| Crystal | Space group | Functional | Bulk modulus [GPa] |
|---|---|---|---|
| Mg3HfZrTiN6 | C2 | optPBE-vdW | 188 |
| Br5Ca2IK2 | P1 | PBEsol | 16 |